Compound	Symmetry	Case	Theory	Remark	Result
Na2PtSe2	Cmc2_1, no. 36	F_{Se} center, on the 4a site, fractional coordinates 0, 0.05, 0.26	r²SCAN with HSE06 band edges	-	unpaired electrons (charge +1) 0.00; unpaired electrons (charge 0) 1; unpaired electrons (charge -1) 0.00
BiCuW2O8	P-1	Cu on Bi's site	r²SCAN with HSE06 band edges	further charges may be stable	unpaired electrons (charge -1) 1; unpaired electrons (charge -2) 0.00
Zn2SnSiAs4	I-4, no. 82	Ni_{Sn} center	r²SCAN with HSE06 band edges	further charges may be stable	unpaired electrons (charge +2) 0.00; unpaired electrons (charge +1) 1; unpaired electrons (charge -2) 2
Nb2SiTe4	P2_1/c, no. 14	V_{Si} center	r²SCAN+rVV10 with HSE06 band edges	further charges may be stable	unpaired electrons (charge -1) 1; unpaired electrons (charge -2) 0.00